Sr4SnS5 (I4/mmm) by DFT (r2SCAN) => lowest zone-centre optic mode frequency (negative when imaginary) -126.9 cm^-1
tetragonal Mg2LaZn2 (#139), ε_biax = -3% in the (110) plane by vdW-DF2 => cell volume per atom 23.0 Å³ per atom